First-principles data

Q: What does ωB97M-V/SMD//B3LYP-D4 with 12 explicit outer waters give for aqueous-phase [Ru(C3H4N2)(OH)(H2O)4]2+ (octahedral, doublet, ligand bound by 1 ring N, protonated at ring N; ligand, in any protonation state: pyrazole)?
A: The combined IAO charge of all outer-sphere H2O molecules is 0.47 e.

Q: What does PBEsol + Boltzmann transport with a constant mean free path give for OsZrSi (Pnma) (r2SCAN structure, axes b < a < c) (remark: not checked against measurements; it has a gap, or nearly one, in some functional, so may be no metal)?
A: The transverse orbital magnetoresistance Δρ/ρ at Bλ = 100 T nm (averaged over three axes) is 2.2 %, the transverse orbital magnetoresistance Δρ/ρ at Bλ = 1000 T nm (averaged over three axes) is 100 %, the orbital contribution to the longitudinal magnetoresistance at Bλ = 100 T nm, averaged over x, y and z is 0.46 % and the orbital contribution to the longitudinal magnetoresistance at Bλ = 1000 T nm, averaged over x, y and z is 9.5 %.

Q: What does LAK on r2SCAN geometries give for an In atom (bonded to 6 O; 2.31 Å from the defect) at an O vacancy holding one H (charge +1; as H on metal; the missing O was bonded to 3 In and 1 Ga; nearest metals Ga at 1.8 Å, In at 2.3 Å, In at 2.4 Å, In at 2.8 Å and In at 3.7 Å) in amorphous oxide of In and Ga in the atomic ratio 3:1 (remark: such values missed their lab check, which had only other elements; a learned potential made the glass)?
A: The ¹¹⁵In quadrupolar coupling constant C_Q is -342 MHz.

Q: What does a collision-limit estimate on r2SCAN-D4//PBE0-D3(BJ) give for the gas-phase reaction VCl3(NEt2) → VCl3 + NEt2 (remark: not checked against measurements)?
A: The log10 of an upper bound on the high-pressure rate constant in s⁻¹ at 200 °C is -11.5, the log10 of an upper bound on the high-pressure rate constant in s⁻¹ at 300 °C is -6.1 and the log10 of an upper bound on the high-pressure rate constant in s⁻¹ at 400 °C is -2.4.

Task: estimate the rev-vdW-DF2 result for CH2N* → HCN* + H* on the Si-terminated tetragonal MoSi2(112) surface (remark: this method missed its lab check; the barrier may be too low, as DFT didn't follow the whole path).
Answer: activation energy from the adsorbed reactant 1.27 eV

Q: What does HSE give for F on Se's site in As2Se3 (C2/m) (on the 4i site with 3 As neighbours at a mean 2.64 Å) (remark: this method missed its lab check)?
A: The highest thermodynamically stable charge state is 1 e and the lowest stable defect charge state is -1 e.

Q: What does r2SCAN ΔSCF on r2SCAN+rVV10 geometries give for a C atom (bonded to 2 H, C and Al; one of 3 alike) of intact adsorbed AlEt3 on 4H-SiC(0001), with one OH on each top Si atom (coverage 1.02 per nm²) (remark: its lab check passed, but had no case like this; an idealized termination)?
A: The C 1s BE (vs. E_vac of the adsorbate-free surface, one-point calibration to experiment) is 287.57 eV, the XPS chemical shift of C 1s from the substrate component is -0.08 eV, the initial-state C 1s chemical shift referenced to the substrate signal is -1.59 eV and the final-state term of ΔE_B(C 1s) relative to the substrate peak is 1.51 eV.

Task: estimate the PBE0-D3(BJ)//ωB97X-D3(BJ) result for the gas-phase ion-pair formation e⁻ + InMe(CF3) → InMe⁺ + CF3⁻ + e⁻ (remark: not checked against measurements).
Answer: 0 K thermochemical threshold energy 6.93 eV

Q: What does r2SCAN+rVV10 give for charge-compensated wurtzite Ga0.75Sc0.25N with 4.17% of the cation sites and 4.17% of the N sites vacant (stress-free, one quasi-random Ga34Sc12N46 cell)?
A: The mean net Bader charge of Ga is 1.63 e, the mean net Bader charge of Sc is 1.90 e and the mean net Bader charge of N is -1.70 e.

Q: What does PBEsol on rescaled r2SCAN geometries give for a free-standing 4.93 nm thick (0001) film of MoP (P-6m2) (31 atomic layers, both faces Mo-terminated) (remark: not checked against measurements)?
A: The energy per atom relative to the bulk crystal at 0 K (excess atoms referenced to Mo metal) is 0.126 eV per atom and the nominal-area surface energy γ (0 K, excess atoms at the chemical potential of bulk Mo metal) is 3.49 J m⁻².

Q: What does DLPNO-CCSD(T)/CBS//B3LYP-D4 plus ωB97M-V/SMD solvation give for the aqueous cleavage of the B-N bond of B(OH)2-NHBH2 (a cluster model of boron nitride) by acid hydrolysis with H3O⁺ (3 further explicit waters, etchant at 1 mol/L, an alternative to the lowest path found, associative path) (remark: this method missed its lab check; probably too high, as the hydronium must stay beside the bond)?
A: The overall free-energy barrier ΔG‡ (25 °C, largest climb from the reactants or any earlier minimum) is 113.6 kJ mol⁻¹.

Q: What does GGA-PBEsol give for a cluster of 2 Rh atoms on pristine, unpassivated wurtzite ZnO(10-10) (lowest form found, unreacted with the surface) (remark: the same calculation in r2SCAN+rVV10 missed its lab check; rests on an intact structure that is metastable against reacting with the surface)?
A: The binding energy per atom relative to isolated adatoms (positive = bound) is 0.89 eV, the energy cost of splitting off one atom as an isolated adatom is 1.78 eV, the formation energy per atom with respect to bulk metal is 3.03 eV and the binding energy per atom relative to free atoms (positive = bound) is 3.65 eV.

Q: What does r2SCAN-D4//PBE0-D3(BJ) give for the gas-phase reaction Mo2O2Cl6 → 2 MoOCl3 (remark: not checked against measurements; a ground state's spin is unsure)?
A: The dissociation enthalpy (T = 298 K) is 101.0 kJ mol⁻¹.

Task: estimate the PBEsol on HSE06 geometries result for an antimony-on-gallium substitution (Sb(Ga)) in ZnGaInO4 (P2/m) (Ga and Zn ordered in rows, charge +1, spin 1/2, about Cs symmetry, nucleus: Ga with 4 O at 1.87 to 1.91 Å, 3.28 Å from the atom with the most spin) (remark: this charge is never the stable one; the isotropic part lacks core polarization).
Answer: gallium-69 contact hyperfine constant 62.5 MHz and Ga-69 dipolar hyperfine constant A_dip (A∥ = A_iso + 2A_dip) 1.19 MHz

Q: What does RPBE//rev-vdW-DF2 give for the reaction Zn(iPr-amd)(C2H5)* → Zn(C2H5)* + iPr-amd* on Co(0001) (iPr-amd: N,N'-diisopropylacetamidinate)?
A: The saddle-point energy with respect to the gaseous reactant is 0.85 eV.

Task: estimate the PBEsol ΔSCF on r2SCAN+rVV10 geometries result for a surface Ru atom (bonded to 4 H and 9 Ru; 0.1 Å above the adsorbate-free surface's top heavy atom) beside adsorbed atomic Br on H/Ru(0001) (1 ML, fcc hollow) (coverage 0.99 per nm²) (remark: a bond of the surface opens).
Answer: binding energy of the Ru 3d5/2 photoemission line (zero at the Fermi level, calibrated using one measured line) 279.90 eV and XPS chemical shift of Ru 3d5/2 from the substrate component -0.09 eV

Task: estimate the LAK + Boltzmann transport with a constant mean free path result for sylvanite (AuAgTe4) (r2SCAN structure, axes b < a < c) (remark: the same calculation in r2SCAN missed its lab check; without dispersion, so weakly bound layers or chains may lie too far apart; its Fermi surface is small, so slight doping could change this greatly; it has a gap, or nearly one, in some functional, so may be no metal; so anisotropic that a polycrystal's value can lie far from the mean).
Answer: ordinary ⟨R_H⟩ (295 K, B → 0, orientation average) 204 ×10⁻¹⁰ m³/C

Q: What does RPBE on r2SCAN+rVV10 geometries give for single Al atom on freestanding 1H-phase MoS2 monolayer with both S atoms removed from each of two neighbouring columns (remark: not checked against measurements; leaving the opening costs more)?
A: The cross-layer diffusion barrier from the global-minimum site is 1.38 eV.

Task: estimate the transition-state theory on HSE06-D3(BJ)//r2SCAN+rVV10 result for the reaction [C10H22Si]H* + RuO4 → [C10H22Si]ORuO2(OH)* at a full inhibitor layer of (dimethylamino)dimethyl(octyl)silane (bound by SiMe2(nOct)(NMe2) + H* → SiC10H23* + C2H7N; 0.7 per nm²) on methyl-terminated amorphous SiO2 with residual OH (2.8 Si-CH3 and 1.4 OH per nm²), a model of SiOCH (1.45 nm² cell, gas at 10 Pa) (remark: not checked against measurements; its electronic state is in doubt; one patch of a glass that a learned potential made; the slab may have a lower form; with estimated vibrations).
Answer: Arrhenius activation energy at 250 °C, relative to the adsorbed state 0.79 eV, common logarithm of the forward reaction rate coefficient (per second, from the adsorbed state) at 250 °C 4.5, log10 k_r (reverse reaction, k_r in s⁻¹) at 250 °C -5.5 and log10 of the site-normalised forward rate (s⁻¹) at 250 °C, reverse step neglected -3.3

Task: estimate the ωB97M-V//r2SCAN+rVV10 result for the reaction Hf(HCOO)2* + F* + HCOOH(g) → Hf(HCOO)3* + HF(g) at a top Hf atom (originally bonded to already come out onto the surface, 6.3 Å from its site, and has 6 F) on HfO2(-111) (monoclinic, fluorinated surface, 18.3 F/nm²) (in a rebuilt form of the surface, 1.31 nm² cell) (remark: not checked against measurements; the surface has many rebuilt forms, and lower ones may exist; the surface is metastable, as it has a lower form).
Answer: energy change on ligand uptake -0.14 eV

Task: estimate the ωB97M-V with measured sublimation enthalpies and rev-vdW-DF2's formation energy of the solid result for the reaction WOCl4(g) + 10 SiH3Cl(g) → WSi2(s) + 7 SiCl2(g) + SiO(g) + 15 H2(g) (remark: this method missed its lab check).
Answer: reaction enthalpy at 298 K 6.73 eV

Task: estimate the r2SCAN on r2SCAN+rVV10 geometries result for an F atom (in F3Si; bonded to Si, and to Hf of the surface) of reacted SiF4 (split into F3Si (on Hf and O) and F (on Hf)) on bare monoclinic HfO2(-111) (coverage 0.76 per nm²) (remark: other products may be lower).
Answer: ground-state partial charge on F from Bader analysis -0.84 e, F Bader charge (core-hole state, incl. hole charge) -0.04 e and Bader electrons gained by the adsorbate upon core-hole creation (overestimates the charge transfer) 0.17

Q: What does RPBE//rev-vdW-DF2 give for Cu(iPr-amd) adsorbed on Al-terminated θ-CuAl2(001) precovered with 15.9 Al per nm² (1.83 nm² cell, iPr-amd: N,N'-diisopropylacetamidinate) (remark: the same calculation in rev-vdW-DF2 missed its lab check on clean surfaces)?
A: The E_ad (negative = bound) is -3.15 eV and the weakening of adsorption relative to the clean surface (positive if weaker) is -0.27 eV.

Task: estimate the rev-vdW-DF2 result for the bond-breaking step that turns adsorbed C2H5 into adsorbed CH3CH plus hydrogen adatom on Al/Co-terminated CoAl(110) (remark: this method missed its lab check).
Answer: activation energy from the adsorbed reactant 0.26 eV

Q: What does B2GP-PLYP-D3(BJ)//ωB97X-D3(BJ) give for gas-phase negative ion formation via e⁻ + CHCl → CH + Cl⁻ (remark: not checked against measurements; a ground state's spin is unsure)?
A: The 0 K thermochemical threshold energy is 0.41 eV.

Task: estimate the optB88-vdW//rev-vdW-DF2 result for the reaction TiH(N(CH3)2)2Cl* → Ti(N(CH3)2)2Cl* + H* on Al-terminated Al3Ti(110) (remark: the same calculation in rev-vdW-DF2 missed its lab check).
Answer: activation energy from the adsorbed reactant 0.81 eV

Q: What does r²SCAN give for the oxygen–hydrogen complex (O(i)–H(i)) in corundum (Al2O3) (charge +1) (remark: such values missed their lab check)?
A: The O 1s E_B(defective) − E_B(pristine) in the initial-state picture for an atom 0.7 Å from the defect centre is 3.00 eV, the O 1s E_B(defective) − E_B(pristine) in the initial-state picture for an atom 1.7 Å from the defect centre is 1.91 eV, the O 1s E_B(defective) − E_B(pristine) in the initial-state picture for an atom 1.8 Å from the defect centre is 2.49 eV, the O 1s E_B(defective) − E_B(pristine) in the initial-state picture for an atom 2.2 Å from the defect centre is 0.40 eV, the O 1s E_B(defective) − E_B(pristine) in the initial-state picture for an atom 2.3 Å from the defect centre is 0.47 eV and the O 1s E_B(defective) − E_B(pristine) in the initial-state picture for an atom 2.4 Å from the defect centre is 0.83 eV.

Task: estimate the ωB97X-D3(BJ) result for the gas-phase reaction Al(CH3CH(CH3)O)(CH3)2 + cyclo[NHSiH2NHSiH2] → Al(cyclo[NSiH2NHSiH2])(CH3)2 + CH3CH(CH3)OH (second reactant: a molecular model of a silazane ring of two Si; surface modeled: silicon nitride) (remark: a structure keeps a stray imaginary mode).
Answer: bond distance d(H–N) (reactant 2, reacting bond) 1.00 Å and H-N Mayer BO (reacting bond, reactant 2) 0.96

Task: estimate the LC-ωPBE-D3(BJ)/SMD//B3LYP-D4 result for the aqueous-phase reaction of OH⁻ with the hydrogen-terminated Si10 cage that cleaves the SiHF-Si bond at an edge site representing the (100) surface (3 further explicit waters, etchant at 1 mol/L, associative path) (remark: this method missed its lab check; no saddle was found, so a constrained structure stands in for it).
Answer: Gibbs free energy of TS2 (Si–Si bond cleavage) relative to the separated reactants at 25 °C 10.6 kJ mol⁻¹

Task: estimate the ωB97X-D3(BJ) result for gaseous Sn(iPr)(NMe2) (name: (dimethylamido)(isopropyl)tin).
Answer: Hirshfeld charge on Sn 0.30 e, Hirshfeld partial charge of the i-Pr group -0.15 e and net charge on the dimethylamino ligand from Hirshfeld population analysis -0.15 e

Task: estimate the DFT-LDA result for Sb-doped wurtzite GaN with Sb on 25% of cation sites (stress-free, one quasi-random Ga36Sb12N48 cell) (remark: not checked against measurements; the gap is narrow, which makes responses unsure; functionals disagree widely).
Answer: k_t² 0.3 %

Q: What does r2SCAN ΔSCF give for the oxygen–sulfur complex (O(i)–S(Si)) in diamond cubic Si (Fd-3m) (charge +2, atom: Si with 1 O at 1.60 Å, 2 Si at 2.33 Å and 1 S at 2.37 Å, 1.6 Å from the defect) (remark: such values missed their lab check; one k-point can split like atoms by about 0.3 eV; the frozen core may make Si's shifts 10 to 20% too large; less sure, as charge may have moved towards the hole)?
A: The Si 2p XPS chemical shift relative to the defect-free host is 2.22 eV and the final-state relaxation contribution to the Si 2p BE shift from the perfect-lattice value is 0.30 eV.